Simulation summary

monoclinic AlSbI$_5$ [C2] by r2SCAN+D4 → position of the highest-frequency Sb-121 NQR line 142.5 MHz